Simulation summary

According to DFT (r2SCAN), an O atom (bonded to 3 Ga; 3.40 Å from the defect) at an O vacancy (charge 0; the missing O was bonded to 3 Ga; nearest metals Ga at 1.4 Å, Ga at 1.7 Å, Ga at 2.1 Å, Ga at 3.1 Å and Ga at 3.6 Å) in non-crystalline In-Ga oxide of metal composition In:Ga = 1:5 (remark: such values missed their lab check; a learned potential made the glass) has a ¹⁷O NMR quadrupolar coupling parameter C_Q of 5.59 MHz and a η$_Q$ of 0.67.

According to HSE06 on r2SCAN geometries, an O atom (bonded to 4 In; 3.80 Å from the defect) at an O vacancy holding one H (charge -1; as H on metal; the missing O was bonded to 4 In; nearest metals In at 1.9 Å, In at 1.9 Å, In at 2.2 Å, In at 2.7 Å and In at 3.9 Å) in In-Ga-Zn oxide (amorphous, 4:1:1 metal atomic ratio) (remark: such values missed their lab check; a learned potential made the glass; it may ionize in a larger cell; metals trap two of the electrons, and in HSE06 such forms are almost never as stable as charge +1) has a ¹⁷O NMR quadrupolar coupling parameter C_Q of 2.06 MHz.

According to DFT (r2SCAN), an O atom (bonded to 3 In and 1 Ga; 2.90 Å from the defect) at an O vacancy holding two H (charge 0; as two H on metals; the missing O was bonded to 1 In and 2 Ga; nearest metals Ga at 2.0 Å, Ga at 2.1 Å, In at 2.4 Å, In at 2.9 Å and Ga at 3.6 Å) in non-crystalline In-Ga oxide of metal composition In:Ga = 2:1 (remark: such values missed their lab check; a learned potential made the glass; the sign means little, as η is near 1) has a ¹⁷O NMR quadrupolar coupling parameter C_Q of 3.34 MHz and a η$_Q$ of 0.90.

At the DFT (r2SCAN) level, an O atom (bonded to 1 In, 1 Ga and 1 Zn at 1.83 to 2.15 Å) (the higher in coupling of 2 such) in In-Ga-Zn oxide (amorphous, 3:2:1 metal atomic ratio) (undefected host, quenched structure no. 7) (remark: such values missed their lab check; a learned potential made the glass) shows a ¹⁷O NMR quadrupolar coupling parameter C_Q of 5.89 MHz and a η$_Q$ of 0.40.

At the DFT (r2SCAN) level, an O atom (bonded to 2 In and 1 Ga; 2.84 Å from the defect) at an O vacancy holding two H (charge +2; as one H on metal and a hydroxyl; the missing O was bonded to 2 In and 1 Ga; nearest metals Ga at 1.9 Å, In at 2.3 Å, In at 2.4 Å, In at 3.4 Å and Ga at 3.5 Å) in non-crystalline In-Ga oxide of metal composition In:Ga = 1:2 (remark: such values missed their lab check; a learned potential made the glass; includes a lasting rearrangement of the glass) shows a ¹⁷O NMR quadrupolar coupling parameter C_Q of 5.54 MHz and a η$_Q$ of 0.60.

According to LAK on r2SCAN geometries, an O atom (bonded to 3 Ga; 2.16 Å from the defect) at an O vacancy holding one H (charge +1; as H on metal; the missing O was bonded to 3 Ga; nearest metals Ga at 1.8 Å, Ga at 1.8 Å, Ga at 2.0 Å, Zn at 2.9 Å and Ga at 3.0 Å) in non-crystalline Ga-Zn oxide of metal composition Ga:Zn = 5:1 (remark: such values missed their lab check; a learned potential made the glass) has a ¹⁷O NMR quadrupolar coupling parameter C_Q of 4.80 MHz.

According to DFT (r2SCAN), an O atom (bonded to 2 Ga and 1 Zn; 2.79 Å from the defect) at interstitial H (charge +1; as a hydroxyl; nearest metals Ga at 2.4 Å, Zn at 2.5 Å, Ga at 3.1 Å, Ga at 3.2 Å and Ga at 3.3 Å) in In-Ga-Zn oxide (amorphous, 1:4:1 metal atomic ratio) (remark: such values missed their lab check; a learned potential made the glass; includes a lasting rearrangement of the glass) has a ¹⁷O NMR quadrupolar coupling parameter C_Q of -5.25 MHz and a η$_Q$ of 0.64.

According to LAK on r2SCAN geometries, an O atom (bonded to 3 In and 1 Zn; 2.75 Å from the defect) at an O vacancy with one H 2.6 Å away (charge -1; as H on metal; the missing O was bonded to 2 In and 2 Zn; the metals nearest to the vacant site are In at 1.6 Å, In at 1.9 Å, Zn at 2.6 Å, Zn at 2.7 Å and Zn at 2.9 Å) in In-Ga-Zn oxide (amorphous, 5:1:6 metal atomic ratio) (remark: such values missed their lab check; a learned potential made the glass; it may ionize in a larger cell; metals trap two of the electrons, and in HSE06 such forms are almost never as stable as charge +1) has a ¹⁷O NMR quadrupolar coupling parameter C_Q of 1.60 MHz.

According to DFT (r2SCAN), an O atom (bonded to 2 In and 2 Zn; 3.60 Å from the defect) at an O vacancy holding one H (charge +1; as H on metal; the missing O was bonded to 3 In and 1 Zn; nearest metals In at 2.0 Å, In at 2.1 Å, Zn at 2.5 Å, In at 2.6 Å and Zn at 3.2 Å) in In-Ga-Zn oxide (amorphous, 2:1:3 metal atomic ratio) (remark: such values missed their lab check; a learned potential made the glass) has a ¹⁷O NMR quadrupolar coupling parameter C_Q of -1.51 MHz and a η$_Q$ of 0.53.

According to HSE06 on r2SCAN geometries, an O atom (bonded to 1 In, 1 Ga and 2 Zn; 2.60 Å from the defect) at interstitial H (charge +1; as a hydroxyl; nearest metals In at 2.4 Å, In at 2.4 Å, Ga at 2.4 Å, Zn at 2.6 Å and Zn at 3.2 Å) in amorphous In-Ga-Zn oxide (In:Ga:Zn = 3:1:2) (remark: such values missed their lab check; a learned potential made the glass) has a ¹⁷O NMR quadrupolar coupling parameter C_Q of -4.50 MHz.

At the HSE06 on r2SCAN geometries level, an O atom (bonded to 3 In and 1 Zn at 2.07 to 2.20 Å) in non-crystalline In-Zn oxide of metal composition In:Zn = 2:1 (undefected host, quenched structure no. 3) (remark: such values missed their lab check; a learned potential made the glass) shows a ¹⁷O NMR quadrupolar coupling parameter C_Q of -2.92 MHz.

According to LAK on r2SCAN geometries, an O atom (bonded to 2 In and 2 Zn; 2.99 Å from the defect) at an O vacancy (charge 0; the missing O was bonded to 4 In; nearest metals In at 1.8 Å, In at 1.9 Å, In at 1.9 Å, In at 3.6 Å and In at 3.7 Å) in In-Ga-Zn oxide (amorphous, 5:1:3 metal atomic ratio) (remark: such values missed their lab check; a learned potential made the glass) has a ¹⁷O NMR quadrupolar coupling parameter C_Q of 2.20 MHz.

According to LAK on r2SCAN geometries, an O atom (bonded to 2 In, 1 Ga and 1 Zn; 3.83 Å from the defect) at an O vacancy (charge 0; the missing O was bonded to 3 In and 1 Zn; nearest metals In at 1.8 Å, Zn at 2.1 Å, In at 2.3 Å, In at 2.3 Å and Ga at 3.3 Å) in In-Ga-Zn oxide (amorphous, 2:1:1 metal atomic ratio) (remark: such values missed their lab check; a learned potential made the glass) has a ¹⁷O NMR quadrupolar coupling parameter C_Q of -2.62 MHz.

At the DFT (r2SCAN) level, an O atom (bonded to 2 In and 1 Ga; 3.34 Å from the defect) at an O vacancy with one H 3.4 Å away (charge -1; as H on metal; the missing O was bonded to 3 In and 1 Ga; the metals nearest to the vacant site are Ga at 1.5 Å, Zn at 1.9 Å, Ga at 2.2 Å, Zn at 3.2 Å and Ga at 3.3 Å) in InGaZnO$_4$ in the amorphous state (remark: such values missed their lab check; a learned potential made the glass; metals trap two of the electrons, and in HSE06 such forms are almost never as stable as charge +1) shows a ¹⁷O NMR quadrupolar coupling parameter C_Q of 5.37 MHz and a η$_Q$ of 0.52.

According to HSE06 on r2SCAN geometries, an O atom (bonded to 2 Ga and 1 Zn; 3.62 Å from the defect) at an O vacancy (charge 0; the missing O was bonded to 4 Zn; nearest metals Zn at 1.8 Å, Zn at 1.8 Å, Zn at 1.9 Å, Zn at 3.0 Å and Ga at 3.3 Å) in non-crystalline Ga-Zn oxide of metal composition Ga:Zn = 1:1 (remark: such values missed their lab check; a learned potential made the glass) has a ¹⁷O NMR quadrupolar coupling parameter C_Q of 5.86 MHz.

At the HSE06 on r2SCAN geometries level, an O atom (bonded to 2 In and 2 Zn; 3.48 Å from the defect) at interstitial H (charge +1; as a hydroxyl; nearest metals Zn at 2.4 Å, Zn at 2.5 Å, In at 2.6 Å, In at 2.7 Å and In at 2.7 Å) in amorphous In-Zn oxide (In:Zn = 1:3) (remark: such values missed their lab check; a learned potential made the glass) shows a ¹⁷O NMR quadrupolar coupling parameter C_Q of -2.54 MHz.

According to HSE06 on r2SCAN geometries, an O atom (bonded to 2 In and 2 Zn; 3.58 Å from the defect) at an O vacancy (charge +2; the missing O was bonded to 1 In and 3 Zn; nearest metals Zn at 1.8 Å, In at 2.5 Å, Zn at 2.5 Å, Zn at 2.6 Å and In at 3.3 Å) in non-crystalline In-Zn oxide of metal composition In:Zn = 1:2 (remark: such values missed their lab check; a learned potential made the glass; includes a lasting rearrangement of the glass) has a ¹⁷O NMR quadrupolar coupling parameter C_Q of 3.05 MHz.

According to DFT (r2SCAN), an O atom (bonded to 1 Ga and 3 Zn; 3.11 Å from the defect) at an O vacancy holding one H (charge -1; as H on metal; the missing O was bonded to 4 Zn; nearest metals Zn at 1.8 Å, Zn at 1.8 Å, Zn at 2.0 Å, Zn at 2.2 Å and Ga at 3.1 Å) in non-crystalline Ga-Zn oxide of metal composition Ga:Zn = 1:2 (remark: such values missed their lab check; a learned potential made the glass; it may ionize in a larger cell; metals trap two of the electrons, and in HSE06 such forms are almost never as stable as charge +1) has a ¹⁷O NMR quadrupolar coupling parameter C_Q of 4.11 MHz and a η$_Q$ of 0.20.

According to HSE06 on r2SCAN geometries, an O atom (bonded to 3 In and 1 Zn; 2.84 Å from the defect) at interstitial H (charge -1; as a hydroxyl; nearest metals In at 2.5 Å, In at 2.7 Å, In at 2.8 Å, In at 2.8 Å and In at 3.1 Å) in non-crystalline In-Zn oxide of metal composition In:Zn = 1:1 (remark: such values missed their lab check; a learned potential made the glass; it may ionize in a larger cell; metals trap two of the electrons, and in HSE06 such forms are almost never as stable as charge +1; the sign means little, as η is near 1) has a ¹⁷O NMR quadrupolar coupling parameter C_Q of -1.32 MHz.

According to DFT (r2SCAN), an O atom (bonded to 1 Ga and 2 Zn; to 1 In, 1 Ga and 1 Zn without the defect; 2.77 Å from the defect) at an O vacancy holding one H (charge -1; as H on metal; the missing O was bonded to 1 Ga and 2 Zn; nearest metals Ga at 1.8 Å, Zn at 1.9 Å, Zn at 2.5 Å, Ga at 2.9 Å and Zn at 3.4 Å) in amorphous In-Ga-Zn oxide (In:Ga:Zn = 1:3:6) (remark: such values missed their lab check; a learned potential made the glass; it may ionize in a larger cell; metals trap two of the electrons, and in HSE06 such forms are almost never as stable as charge +1) has a ¹⁷O NMR quadrupolar coupling parameter C_Q of 5.24 MHz and a η$_Q$ of 0.65.

According to HSE06 on r2SCAN geometries, an O atom (bonded to 3 In and 1 Zn; 2.47 Å from the defect) at an O vacancy holding one H (charge -1; as H on metal; the missing O was bonded to 3 In; nearest metals In at 1.7 Å, In at 1.9 Å, In at 2.3 Å, Zn at 3.0 Å and In at 3.8 Å) in non-crystalline In-Zn oxide of metal composition In:Zn = 5:1 (remark: such values missed their lab check; a learned potential made the glass; it may ionize in a larger cell; metals trap two of the electrons, and in HSE06 such forms are almost never as stable as charge +1) has a ¹⁷O NMR quadrupolar coupling parameter C_Q of 2.06 MHz.

At the DFT (r2SCAN) level, an O atom (bonded to 1 In, 1 Ga and 1 Zn; 3.16 Å from the defect) at an O vacancy (charge +2; the missing O was bonded to 2 Ga and 2 Zn; nearest metals Ga at 2.1 Å, Zn at 2.2 Å, Zn at 2.5 Å, Ga at 2.6 Å and Ga at 3.4 Å) in In-Ga-Zn oxide (amorphous, 1:2:1 metal atomic ratio) (remark: such values missed their lab check; a learned potential made the glass) shows a ¹⁷O NMR quadrupolar coupling parameter C_Q of 4.22 MHz and a η$_Q$ of 0.47.

At the DFT (r2SCAN) level, an O atom (bonded to 1 Ga and 2 Zn; 3.08 Å from the defect) at an O vacancy holding one H (charge -1; as H on metal; the missing O was bonded to 1 Ga and 3 Zn; nearest metals Ga at 1.7 Å, Zn at 1.8 Å, Zn at 2.3 Å, Zn at 2.6 Å and Zn at 3.1 Å) in non-crystalline Ga-Zn oxide of metal composition Ga:Zn = 1:5 (remark: such values missed their lab check; a learned potential made the glass; it may ionize in a larger cell; metals trap two of the electrons, and in HSE06 such forms are almost never as stable as charge +1) shows a ¹⁷O NMR quadrupolar coupling parameter C_Q of -5.36 MHz and a η$_Q$ of 0.72.

At the LAK on r2SCAN geometries level, an O atom (neighbours Ga at 2.04 Å (which has 5 O), In at 2.14 Å (5 O), Zn at 2.18 Å (4 O), In at 2.29 Å (6 O); 2.96 Å from the defect) at an O vacancy (charge +2; the missing O was bonded to 4 In; nearest metals In at 2.2 Å, In at 2.6 Å, In at 2.7 Å, In at 3.1 Å and In at 3.6 Å) in In-Ga-Zn oxide (amorphous, 3:1:1 metal atomic ratio) (remark: such values missed their lab check; a learned potential made the glass) shows a ¹⁷O NMR quadrupolar coupling parameter C_Q of -2.68 MHz and a η$_Q$ of 0.73.

According to DFT (r2SCAN), an O atom (bonded to 3 In and 1 Ga at 1.91 to 2.23 Å) in non-crystalline In-Ga oxide of metal composition In:Ga = 3:1 (undefected host, quenched structure no. 5) (remark: such values missed their lab check; a learned potential made the glass) has a ¹⁷O NMR quadrupolar coupling parameter C_Q of -1.39 MHz and a η$_Q$ of 0.54.

According to HSE06 on r2SCAN geometries, an O atom (bonded to 1 Ga and 2 Zn; 3.39 Å from the defect) at an O vacancy (charge +2; the missing O was bonded to 2 Ga and 1 Zn; nearest metals Ga at 1.9 Å, Ga at 2.0 Å, Zn at 2.0 Å, Zn at 3.2 Å and Ga at 3.3 Å) in non-crystalline Ga-Zn oxide of metal composition Ga:Zn = 2:1 (remark: such values missed their lab check; a learned potential made the glass; includes a lasting rearrangement of the glass) has a ¹⁷O NMR quadrupolar coupling parameter C_Q of 5.23 MHz.

According to DFT (r2SCAN), an O atom (bonded to 4 Zn; 3.05 Å from the defect) at an O vacancy (charge 0; the missing O was bonded to 4 Zn; nearest metals Zn at 1.6 Å, Zn at 1.8 Å, Zn at 1.8 Å, Zn at 2.2 Å and Zn at 2.7 Å) in non-crystalline In-Zn oxide of metal composition In:Zn = 1:5 (remark: such values missed their lab check; a learned potential made the glass; it may ionize in a larger cell; the sign means little, as η is near 1) has a ¹⁷O NMR quadrupolar coupling parameter C_Q of 2.50 MHz and a η$_Q$ of 0.94.

At the HSE06 on r2SCAN geometries level, an O atom (bonded to 1 In, 1 Ga and 1 Zn at 1.82 to 2.09 Å) in In-Ga-Zn oxide (amorphous, 2:3:1 metal atomic ratio) (undefected host, quenched structure no. 5) (remark: such values missed their lab check; a learned potential made the glass) shows a ¹⁷O NMR quadrupolar coupling parameter C_Q of 5.64 MHz.

At the DFT (r2SCAN) level, an O atom (bonded to 1 In and 2 Ga at 1.89 to 2.17 Å) in In-Ga-Zn oxide (amorphous, 2:1:2 metal atomic ratio) (undefected host, quenched structure no. 6) (remark: such values missed their lab check; a learned potential made the glass) shows a ¹⁷O NMR quadrupolar coupling parameter C_Q of 3.71 MHz and a η$_Q$ of 0.65.